Simulation summary

Within HSE06 on r²SCAN geometries, an H atom (of a hydroxyl; nearest O at 0.996 and 1.63 Å; its O has Ga at 1.87 Å (which has 4 O), In at 2.17 Å (5 O)) at an O vacancy holding two H (charge +2; as one H on metal and a hydroxyl; the missing O was bonded to 1 Ga and 3 Zn; nearest metals Zn at 1.9 Å, Zn at 2.0 Å, Zn at 2.3 Å, Ga at 3.1 Å and Zn at 3.4 Å) in amorphous oxide with a metal composition of In:Ga:Zn = 2:1:3 (remark: such values missed their lab check, which had only other elements; a learned potential made the glass) is found to have a ²H quadrupolar coupling constant (C_Q) of 0.200 MHz and a quadrupolar asymmetry parameter η$_Q$ of 0.08.
Within PBE0-D3(BJ)/SMD//B3LYP-D4, the aqueous cleavage of the Hf-O bond of Hf(OH)3-OAl(OH)2(H2O) (a cluster model of doped or mixed HfO2) by water (3 further explicit waters, in pure water, hydrolysis) (remark: this method missed its lab check; the change with temperature is unreliable; the metal has fewer neighbors than in many solids, so may react far more easily than its film; the metal may hold too few waters; ωB97M-V's barriers on metals are below measured ones; forms with a further bridge, which can be much lower, were left out) is found to have a common logarithm of the transition-state theory (TST) rate per bond per second in pure water at 80 °C of 4.1 and a common logarithm of the transition-state theory (TST) rate per bond per second in pure water at 160 °C of 5.4.
Within HSE06 on r²SCAN geometries, an O atom (bonded to 1 In, 1 Ga and 1 Zn; to 1 In, 1 Ga and 2 Zn without the defect; 2.29 Å from the defect) at an O vacancy holding one H (charge -1; as H on metal; the missing O was bonded to 2 Ga and 2 Zn; nearest metals Zn at 1.3 Å, Ga at 1.9 Å, Ga at 2.4 Å, Zn at 2.5 Å and Zn at 2.9 Å) in amorphous oxide with a metal composition of In:Ga:Zn = 1:1:4 (remark: such values missed their lab check; a learned potential made the glass; metals trap two of the electrons, and in HSE06 such forms are almost never as stable as charge +1) is found to have a C_Q(¹⁷O) of 4.27 MHz.
the W/o-ZrO$_2$/W stack in short circuit ((001)-oriented Pca2_1 film, (110)-oriented metal) (8 cation planes thick, bcc W strained to fit the film, abrupt single-domain model, polarization counted from cubic fluorite, with 1/2 F added for each outermost cation at its top interface, polarized away from the top interface) was studied in r²SCAN+rVV10 (remark: the same calculation in HSE06 missed its lab check), where its electron Schottky barrier height with polarization pointing away from the interface equals 1.30 eV, its n-type SBH (polarization into the interface) equals 1.89 eV, its φ$_{Bp}$ at the interface where P points from the electrode into the film equals 3.11 eV and its E$_F$ − E$_V$ at the interface that the polarisation points towards equals 2.52 eV.
Within r²SCAN ΔSCF on r²SCAN+rVV10 geometries, an O atom (bonded to O and Si of the surface) of adsorbed atomic O on a-SiO$_2$ with F coverage of 4.1 nm⁻² (coverage 0.69 per nm²) (remark: its lab check passed, but had no case like this; one small patch, and a learned potential made the glass; the surface is metastable, as it has a lower form; a bond of the surface opens; less sure, as electrons probably drifted into a level that the hole pulls down) is found to have a binding energy E$_b$ of the oxygen 1s level with respect to the vacuum level of the surface without adsorbates (calibrated to one measured line) of 539.72 eV, a ΔBE(O 1s) vs. the substrate peak of 0.92 eV and an O 1s core-level shift from the substrate line (final-state part only) of -0.36 eV.
The point defect N$_{i}$ in diamond cubic elemental silicon (charge +1) was studied in HSE06 (partly with r²SCAN force constants) + T-matrix (remark: not checked against measurements; from a small supercell, whose images affect the defect strongly), where its lowest-lying phonon scattering resonance frequency, phase-shift derived, sharp or broad equals 2.4 THz.
Within ωB97M-V//ωB97X-D3(BJ), the gas-phase dissociation NiF(iPr-amd) → NiF + iPr-amd (iPr-amd: N,N'-diisopropylacetamidinato) (remark: not checked against measurements) is found to have a BDE at 0 K of 3.84 eV.
Within r²SCAN, the V$_{W}$-Nb$_{W}$ complex in 2H-tungsten(IV) sulfide (2H polytype, at the measured lattice, charge -1) is found to have an avg. Bader charge (2 S sites, 1.9 Å from defect center) of -0.67 e, a net atomic charge from Bader analysis for one W atom 2.7 Å from the center of the defect of 1.43 e, a mean Bader charge on the 2 S atoms in the lower-valued of 2 groups at 2.9 Å from the defect centre of -0.73 e, a S Bader charge averaged over 2 atoms of the type with the higher signed value among 2 types 2.9 Å from the defect center of -0.61 e, a net atomic charge from Bader analysis for one S atom 3.6 Å from the center of the defect of -0.61 e and a mean Bader charge on the 2 S atoms in the lower-valued of 2 groups at 3.7 Å from the defect centre of -0.73 e.
Within RPBE on rescaled rev-vdW-DF2 geometries, Zr in place of one Ni atom 4.3 Å below the Al-terminated NiAl(100) surface (remark: the same calculation in rev-vdW-DF2 missed its lab check on pure metals; the clean slab may be magnetic) is found to have a Zr_Ni defect formation energy (μ_Zr from solid Zr, μ_Ni from ferromagnetic bulk Ni) of 2.52 eV.
Within HSE06 + a hydrogenic model with r²SCAN's band mass, the point defect K$_{i}$ in tetragonal barium metatitanate (remark: the perfect host is probably unstable at 0 K; a lower state may be missing; the host's gap is unsure; this method missed its lab check) is found to have a trap level E$_t$ − E$_v$ (+/0) of 3.35 eV and a trap depth E$_c$ − E$_t$ (+/0) of 0.00 eV.
One impact of a neutral 50 eV Kr atom on clean monoclinic HfO$_2$(-111) surface (incident along the normal, aimed at a point 0.1 Å from the highest Hf atom, on a line that passes 1.69 Å from O at the top and 0.10 Å from Hf 0.9 Å below the top, slab at 0 K, at the moment of the greatest force on the projectile) was studied in r²SCAN+rVV10 on r²SCAN geometries (remark: not checked against measurements; one trajectory, not a mean), where its PE vs. resting slab + distant projectile equals 35.48 eV.
Within ωB97X-D3(BJ), the vapor-phase ligand metathesis of Al(C$_2$H$_5$)$_2$(CH$_3$) with Zn(C$_2$H$_5$)$_2$ giving Al(C$_2$H$_5$)$_3$ and Zn(C$_2$H$_5$)(CH$_3$) is found to have a ΔS of reaction at 1 bar and 298 K of -9.0 J/(mol K) and a change in zero-point energy on reaction of -0.3 kJ mol⁻¹.
The Zn$_{Ga}$-In$_{Ga}$ complex in β-gallium sesquioxide [C2/m] (charge 0, spin 1/2, on the Ga site with 4 O at a mean 1.84 Å and the Ga site with 6 O at a mean 2.00 Å, about Cs symmetry, nucleus: Zn with 4 O at 1.88 to 2.02 Å, part of the defect, 2.02 Å from the atom with the most spin) was studied in HSE06 (remark: the isotropic part lacks core polarization), where its isotropic hyperfine coupling constant of ⁶⁷Zn equals -19.8 MHz and its ⁶⁷Zn anisotropic hyperfine constant b (A∥ = a + 2b) equals 3.26 MHz.
The reaction Si-CH3 + H2S → Si-SH + CH4 of one molecule with one Si-CH3 bond in hydrogenated amorphous SiC with 42 atomic percent hydrogen (simulated as Si$_{40}$C$_{44}$H$_{60}$) (at one 1.88 Å bond picked as typical, with the attacked Si bonded to 4 C, and the leaving C to 3 H and 1 Si at angles of 106°, 108° and 120° to the bond) was studied in r²SCAN+rVV10 (remark: this method missed its lab check on reaction energies; the glass is a bond-switching model), where its ΔG$_r$ (byproduct removed to the gas phase, T = 25 °C, p$_i$ = 1 bar for every gas) equals -0.76 eV, its ΔG$_r$ (byproduct removed to the gas phase, T = 400 °C, p$_i$ = 1 bar for every gas) equals -0.72 eV and its ΔG$_r$ (byproduct removed to the gas phase, T = 900 °C, p$_i$ = 1 bar for every gas) equals -0.66 eV.
Within r²SCAN+rVV10, an O atom (bonded to S) of intact adsorbed SOCl2 on Ir(111), with a quarter layer of O in fcc hollows (2×2) (coverage 0.98 per nm²) (remark: at best metastable, as a reacted form is lower) is found to have a d_O-S of 1.44 Å and a height z (z = 0 at the top heavy atom of the adsorbate-free surface) of 1.8 Å.
Within optB86b-vdW on r²SCAN geometries, Rh diffusion by exchange with a vacancy in tungsten silicide [I4/mmm] (on Si's site, paired with a vacancy of Si) (remark: not checked against measurements; an upper bound; activation energies built on it missed their lab check) is found to have a migration energy in the (001) plane of 0.73 eV, an upper bound on the 3D migration barrier of 2.70 eV and a highest transition-state energy among the impurity hops, referenced to the ground-state impurity–vacancy complex of 0.25 eV.